First-principles data

At the DFT-PBEsol level, the band of the symmetric Mo-C stretch of CH2 bonded to C and three Mo (mixed with the skeletal bend at Mo bonded to C and 10 Mo; one mode per cell) at the reacting site after the step Et* → CH2=CH2* + H* (earlier: Et is adsorbed alone) on bare Mo(110) (1.1 nm² cell) (remark: such values missed their lab check in r2SCAN+rVV10; the product may have lower forms) shows a wave number (harmonic) of 404 1/cm.
According to r²SCAN+rVV10, a gain peak (mostly the twist of CH2 bonded to two C; the lower in wavenumber of 2 such) in the infrared difference spectrum (after less before, reacting groups only, field normal to the surface, 20 cm-1 line width) of the step Ru(chd)(CO)3 → Ru(chd)(CO)2* + CO (chd = 1,3-cyclohexadiene) on hydroxylated α-Al2O3(0001) (15.3 bridging OH/nm²) (simulation cell of 1.4 nm²) (remark: such values missed their lab check in r2SCAN+rVV10; the product may have lower forms) has a wave number (harmonic) of 1206 1/cm.
According to r²SCAN+rVV10, a Cl atom (bonded to Si, and to Si of the surface; Cl-Si 2.48 Å, Cl-surface Si 2.08 Å) of intact adsorbed Si2Cl6 on bare β-Si3N4(0001) (coverage 0.67 per nm²) (remark: the surface is metastable, as it has a lower form; partly dissociated, with a bond stretched by over 18%; at best metastable, as a reacted form is lower) has a height above the topmost non-hydrogen atom of the adsorbate-free surface of 1.5 angstrom.
At the PBEsol on HSE06 geometries level, the yttrium–fluorine complex (Y_Hf–F_O) in o-HfO2 [Pca2_1, No. 29] (charge +1, spin 1/2, on the O site with 3 Hf at a mean 2.10 Å, about C1 symmetry, nucleus: F with 2 Hf at 2.18 to 2.23 Å, 1 Y at 2.20 Å and 1 O at 2.40 Å, part of the defect, 3.16 Å from the atom with the most spin) (remark: the electron may be partly the host's own) shows a net unpaired spin inside the atomic Voronoi polyhedron of 0.000 electrons.
According to r²SCAN+rVV10//rev-vdW-DF2, the dissociation of Si3H8* into SiH3SiH2* and SiH3* on the Si-terminated TaSi2(10-12) slab precovered by N(CH3)2 at 3.9 per nm² (A = 1.53 nm²) (remark: the same calculation in rev-vdW-DF2 missed its lab check on clean surfaces' barriers; an adsorbed state may be short-lived; it may split as it lands; the surface itself rearranges; the layer rearranges into a higher form than its reference, and a lower one may exist; only an estimate, as no saddle converged) has a reaction barrier measured from the adsorbed reactant of 0.90 eV.
According to rev-vdW-DF2, CH adsorbed on an IrSi(011) slab (axes b < a < c), Si-terminated and precovered with 7.6 Si per nm² (A = 1.57 nm²) (remark: this method missed its lab check on clean surfaces) has a formation energy w.r.t. CH4(g) + H2(g) of -0.09 eV and a change in adsorption energy relative to the clean surface (positive = weaker binding) of -1.92 eV.
According to LAK on r²SCAN geometries, a Zn atom (bonded to 4 O; to 5 O without the defect; 2.37 Å from the defect) at an O vacancy (charge +2; the missing O was bonded to 1 Ga and 3 Zn; nearest metals Zn at 2.3 Å, Zn at 2.4 Å, Zn at 2.5 Å, Ga at 3.1 Å and Zn at 3.4 Å) in amorphous gallium zinc oxide with an atomic Ga:Zn ratio of 1:5 (remark: such values missed their lab check; a learned potential made the glass; includes a lasting rearrangement of the glass) has a ⁶⁷Zn NQCC (C_Q) of 20.2 MHz.
According to DFT-r2SCAN, Br bound to the Si vacancy in TiSi [Pnma, No. 62] (Br coordination: 5 Ti + 2 Si) (remark: rough, from a coarse k-mesh) has a relaxation volume of 10.1 Å^3.
At the DFT-HSE06 level, Ta on Sn's site next to Zn on Sn's site in rutile SnO2 [P42/mnm] (charge +1, spin 1, about C1 symmetry, nucleus: Sn with 6 O at 2.03 to 2.07 Å, 4.7 Å from the atom with the most spin) (remark: the isotropic part lacks core polarization) shows a ¹¹⁹Sn isotropic hyperfine parameter of 11.5 MHz and an axial component b of the tin-119 hyperfine tensor (A∥ = A_iso + 2b) of 0.19 MHz.
According to DFT-PBEsol, perovskite-phase SrTiO3 with Ca occupying 1 of the Sr sites and Hf occupying 1 of the Ti sites in 8 formula units (single SQS, zero stress, space group P1, pseudocubic axes with a ≤ b ≤ c) (remark: the same calculation in PBEsol on the r2SCAN+rVV10 structure missed its lab check) has a high-frequency dielectric constant along a of 5.76, an optical dielectric constant along the b axis of 5.83 and a high-frequency dielectric constant along c of 5.72.
According to DFT-HSE06, the yttrium–lanthanum complex (Y_Zr–La_Hf) in ordered Hf0.5Zr0.5O2 [Pc, No. 7] (polar orthorhombic phase, Hf and Zr in alternate (001) planes, charge -1, spin 1/2, about C1 symmetry, nucleus: O with 2 Hf at 2.13 to 2.20 Å, 1 Zr at 2.27 Å and 1 O at 2.28 Å, with the most spin) (remark: this charge is never the stable one; the defect's images may have set the spin's place) has a smallest-magnitude principal value of the ¹⁷O hyperfine tensor of 28.7 MHz, a ¹⁷O principal hyperfine coupling constant (middle by magnitude) of 30.2 MHz, a ¹⁷O HFC principal value Aii (greatest in magnitude) of -233 MHz and a core correction A1c to the ¹⁷O Fermi-contact hyperfine coupling of 75.4 MHz.
At the harmonic transition-state theory on RPBE//rev-vdW-DF2 level, the reaction Al(acac)(CH3)* → Al(acac)* + CH3* on Al-terminated Ni2Al3(10-11) (acac: acetylacetonate) (remark: only an estimate, as no saddle converged) shows a base-10 logarithm of the forward reaction rate constant in s⁻¹ at 200 °C of 0.2, a base-10 logarithm of the forward reaction rate constant in s⁻¹ at 300 °C of 2.4, a base-10 logarithm of the forward reaction rate constant in s⁻¹ at 400 °C of 3.9 and a log10 of the reverse rate constant in s⁻¹ at 300 °C, per site at unit coverages of 6.1.
According to DFT-r2SCAN, an O atom (bonded to 2 Ga and 1 Zn; 3.19 Å from the defect) at an O vacancy (charge +2; the missing O was bonded to 2 Ga and 2 Zn; nearest metals Ga at 2.1 Å, Ga at 2.3 Å, Zn at 2.4 Å, Zn at 2.7 Å and Ga at 3.6 Å) in amorphous gallium zinc oxide with an atomic Ga:Zn ratio of 2:1 (remark: not checked against measurements; a learned potential made the glass; without the cell's charged background, about 0.2 eV higher per unit of positive charge; with the core hole its sign may differ) has an initial-state O 1s core-level shift (CLS) from the mean O binding energy in the defect-free film of 0.21 eV and an O 1s binding energy shift in the initial-state approximation, relative to the same atom without the defect of 0.18 eV.
According to DFT-HSE06, an O vacancy with added H and OH near the interface of SiO2 on Si(001) (model 3) (5.6 Å into the a-SiO2 from interface 1) (remark: one site in one model) has a total spin magnetization in charge state 0 of 0.00 μB.
At the DFT-HSE06 level, platinum at the titanium position (Pt_Ti) in rutile TiO2 [P4_2/mnm, No. 136] (charge -1, spin 1/2, about D2h symmetry, nucleus: Ti with 6 O at 1.88 to 1.99 Å, 3.58 Å from the atom with the most spin, mean of 4 alike) shows a net unpaired spin inside the atomic Voronoi polyhedron of 0.079 electrons, a spin-up minus spin-down p occupation in the atom's PAW sphere of 0.001 electrons and a d contribution to the site's PAW-sphere spin magnetisation of 0.080 electrons.
At the PBE0-D3(BJ)/SMD//B3LYP-D4 with no outer waters level, the aqueous conversion of [Ta(C6H5O)(OH)5]⁻ (octahedral, singlet, ligand bound by 1 phenolic O) to [TaO(C6H5O)(OH)3]⁻ (square pyramidal, singlet, ligand bound by 1 phenolic O) (balanced by liquid water; ligand, in any protonation state: phenolate) (remark: not checked against measurements) shows a standard free energy change ΔG° at 25 °C of -3.3 kJ/mol.
According to RPBE, O_1 on Ag(100) (remark: the same calculation in r2SCAN+rVV10 missed its lab check on barriers) has a minimum activation energy for surface diffusion by hopping of 0.637 eV.
According to RPBE//rev-vdW-DF2, Ti(N(CH3)2)2Cl2 adsorbed on Si-terminated C54-TiSi2(111) precovered with 8.8 Si per nm² (A = 1.82 nm²) (remark: the same calculation in rev-vdW-DF2 missed its lab check on clean surfaces; the search may have missed a lower arrangement of the layer; the clean surface's cell may differ in width; it binds differently on the clean surface) has a change in adsorption energy relative to the clean surface (positive = weaker binding) of 0.29 eV.
According to transition-state theory on HSE06-D3(BJ)//r²SCAN+rVV10 with a CCSD(T) cluster correction, the etch step (*O)3SiF + H2O(g) → (*O)2SiF(OH) + *OH (H2O breaking the Si-O back bond; biaxially strained by -4%) on α-cristobalite SiO2(101) slab terminated by 4.9 single Si–OH groups per nm² of surface (in-plane cell area of 1.50 nm²) (remark: r2SCAN+rVV10 missed its lab check on barriers) has a common logarithm of the rate in s⁻¹ per empty site for crossing the barrier from the gas at 1 Torr and 25 °C of -21.7, a common logarithm of the rate in s⁻¹ per empty site for crossing the barrier from the gas at 1 Torr and 250 °C of -11.6, a common logarithm of the rate in s⁻¹ per empty site for crossing the barrier from the gas at 1 Torr and 600 °C of -6.1, a log₁₀[k(25 °C)/s⁻¹] for reaction from the adsorbed complex of -21.4, a log₁₀[k(250 °C)/s⁻¹] for reaction from the adsorbed complex of -7.1 and a log₁₀[k(600 °C)/s⁻¹] for reaction from the adsorbed complex of 0.4.
At the DFT (LDA) level, the anatase polymorph of TiO2 with 1 Nd and 1 Ta incorporated substitutionally at Ti sites for every 16 formula units (most stable configuration found, fully relaxed, Pm symmetry, ideal anatase axes, a ≤ b) (remark: not checked against measurements) shows an a-axis lattice constant of 3.748 angstrom, a cell length b of 3.766 angstrom, a c lattice parameter of 9.863 angstrom, a volume per f.u. of 34.81 Å^3 and a maximum angular distortion of the unit cell from 90° of 0.7 °.
According to PBEsol on HSE06 geometries, the vacancy–indium complex (Vac_N–In_Ga) in wurtzite GaN [P6_3mc, No. 186] (charge +2, spin 1/2, about Cs symmetry, nucleus: Ga with 4 N at 1.92 to 1.99 Å, 6.33 Å from the atom with the most spin, mean of 2 alike) (remark: rough, as it's sensitive to the k-mesh; the isotropic part lacks core polarization) has a Fermi contact term for ⁶⁹Ga of 21.1 MHz and a b(⁶⁹Ga) (axial hf term, A∥ = a + 2b) of 1.07 MHz.
According to RPBE on rescaled r²SCAN geometries, a freestanding [001]-oriented nanowire, 0.75 nm in diameter, of Al3Ti [I4/mmm, No. 139] (D0₂₂ phase, 24 atoms per 1D cell, Al18Ti6, 300 K, j ∥ wire axis) (remark: not checked against measurements; partly reconstructed from the ideal cut; very sensitive to the Fermi level) has a ballistic Landauer conductance of 1.00 G₀, a specific ballistic conductance Gb/A of 0.172 ×10¹⁵ S/m², a ballistic conductance per unit area normalised by its bulk value of 0.353, a conductivity relative to bulk at the same constant relaxation time of 0.168 and a relative contribution of the majority spin channel to the total ballistic conductance of 29 %.
According to LC-ωPBE + transition-state theory with a kT/h prefactor, a near-interface Si dangling bond backed by three C, SiO2 on the polar faces of 4H-SiC, model 3 (0.6 Å into the 4H-SiC from interface 1, the Si face, (0001), of 4H-SiC against SiO2, total charge 0, reaction: Si• + HCl → Si-Cl + H) (remark: one path at one site in one model; the released atom ends up bonded, not free; not checked against measurements) has a common logarithm of the forward rate coefficient in s⁻¹, with zero-point correction, at 125 °C of 5.3, a common logarithm of the forward rate coefficient in s⁻¹, with zero-point correction, at 400 °C of 8.6, a log10(k_reverse [s⁻¹]) at 125 °C, incl. ZPE of -28.9 and a log10(k_reverse [s⁻¹]) at 400 °C, incl. ZPE of -11.6.
At the rev-vdW-DF2 level, the reaction Me-amd* → CH3NC(CH3)NCH2* + H* on Ru(10-15) precovered with 23.6 B per nm² (1.35 nm² cell, Me-amd: N,N'-dimethylacetamidinate) (remark: not checked against measurements; the surface itself rearranges; the layer rearranges into a higher form than its reference, and a lower one may exist; the search may have missed a lower arrangement of the layer) shows a ΔE of reaction with adsorbates at infinite separation of -0.91 eV.
According to r²SCAN+rVV10, a neutral S atom on Si's site in clean Si(001)-(2×1) surface with As as the topmost atomic layer (surface supercell of 2.36 nm²) (remark: the dopant has lost some of that site's bonds) has a mean S–host bond length at a layer-4 site between the dimer rows of 2.24 angstrom.
At the optB88-vdW//rev-vdW-DF2 level, the reaction Hf(N(CH3)2)3Cp(NH)* → Hf(N(CH3)2)3(Cp)* + NH* on Hf/N-terminated HfN(100) (remark: this method puts whole depositions too far uphill) shows a ΔE of reaction with adsorbates at infinite separation of 2.03 eV.
According to DFT-r2SCAN, vanadium at the dysprosium position in cubic Dy2O3 (Wyckoff position 24d, coordinated by 6 O at an average distance of 2.28 Å) has a N_unpaired (excluding 4f, q = +2) of 0.0, a N_unpaired (excluding 4f, q = +1) of 1, a N_unpaired (excluding 4f, q = 0) of 2 and a N_unpaired (excluding 4f, q = -1) of 3.
According to DFT-r2SCAN, an O atom (bonded to 3 Ga; 3.92 Å from the defect) at interstitial H (charge -1; as a hydroxyl; nearest metals Ga at 2.4 Å, Ga at 2.6 Å, Zn at 2.6 Å, Ga at 2.7 Å and Zn at 2.9 Å) in amorphous gallium zinc oxide with an atomic Ga:Zn ratio of 5:1 (remark: such values missed their lab check; a learned potential made the glass; metals trap two of the electrons; includes a lasting rearrangement of the glass; the sign means little, as η is near 1) has a nuclear quadrupole coupling constant C_Q of ¹⁷O of 5.27 MHz and an electric field gradient asymmetry parameter of 0.96.
At the HISS level, near-interface Al_Ga plus F in an a-HfO2/a-InGaZnO4 stack (6.4 Å into the a-InGaZnO4 from interface 1) (remark: one site in one model; not checked against measurements) shows a binding energy Eb referenced to an isolated F atom, positive for a bound state, for the Fermi level at the valence band maximum of amorphous InGaZnO4 of 0.53 eV, a detachment energy of fluorine as a free atom when the Fermi level lies at midgap of amorphous InGaZnO4 of 2.30 eV and an energy required to remove the F atom to a free atom, with the Fermi level at the CBM of amorphous InGaZnO4 of 4.08 eV.
According to DD-r²SCAN, the hydrogen–silicon complex (H_i–Si_C) in 4H-SiC [P6_3mc, No. 186] (ground-state structure at each charge state q) (remark: not checked against measurements) has an algebraically smallest eigenvalue of Pij, the elastic dipole tensor, in the +1 charge state with EF at the valence-band edge (positive if the crystal expands) of 20.1 eV, a middle eigenvalue of the elastic dipole tensor, charge state +1, EF at the valence band maximum (positive for lattice expansion) of 24.1 eV and a maximum principal elastic dipole, charge +1, EF − E_VBM = 0 (positive for expansion) of 25.3 eV.
According to DFT-HSE06, nitrogen at the oxygen position (N_O) in MgO [Fm-3m, No. 225] (total spin moment of 1 μB in the +2 charge state and 2 μB in the +1 charge state) (remark: one charge is never the lowest (negative U); a lower electronic state was found; such values missed their lab check) has a relaxation energy in charge state +1, from the equilibrium geometry of charge state +2 of 5.63 eV.
According to HSE06 (partly with r²SCAN force constants) + T-matrix and Boltzmann transport, cerium at the zinc position (Ce_Zn) in B4 ZnO (charge +2, defect conc. 1E20 cm-3, w/o free-carrier scattering) (remark: the same calculation in r2SCAN missed its lab check on dopants that give free carriers; the longest shear waves are probably too slow) has a ⟨τph-def⁻¹⟩ at 0.5 THz (mass difference only) of 0.015 ns⁻¹ and a ⟨τph-def⁻¹⟩ at 1 THz (mass difference only) of 0.26 ns⁻¹.